Compound; Space group; Functional; Remark; Result
K2 O4 Pm1 Tb1; P2/m; hybrid DFT (HSE06); 4f levels left out; computed minimum direct band gap 5.30 eV
Al1 Cr1 Se3; Cmc21; hybrid DFT (HSE06); -; computed minimum direct band gap 1.63 eV
C9H12N2O4; Cc; r2SCAN+rVV10; -; computed minimum direct band gap 4.93 eV
InHS; C2/m; hybrid DFT (HSE06); -; "computed minimum direct band gap 2.55 eV; computed Eg^SOC 2.55 eV"
Ba1 Ga1 H4 I1; C2/m; DFT (r2SCAN); -; "computed minimum direct band gap 3.60 eV; computed Eg^SOC 3.37 eV"
C10H12F6FeN4O6S2; P-1; hybrid DFT (HSE06); -; computed minimum direct band gap 3.85 eV
Cl7 Cs1 Ti2; P21/m; hybrid DFT (HSE06); -; computed minimum direct band gap 2.81 eV
KSr2InBr6; R3; r2SCAN+rVV10; -; computed minimum direct band gap 3.72 eV
BaMnBr4; I41/amd; r2SCAN+U+rVV10; -; computed minimum direct band gap 4.59 eV
Nb1 O5 Ta1; Cc; DFT (r2SCAN); -; "computed minimum direct band gap 3.31 eV; computed Eg^SOC 3.31 eV"
Ge2 H4 Mg3 O9; P31m; hybrid DFT (HSE06); -; "computed minimum direct band gap 4.82 eV; computed Eg^SOC 4.81 eV"
Ac2 Lu1 O7 Sb1; Imma; hybrid DFT (HSE06); -; "computed minimum direct band gap 4.14 eV; computed Eg^SOC 3.99 eV; computed min. direct gap (incl. SOC) 3.99 eV"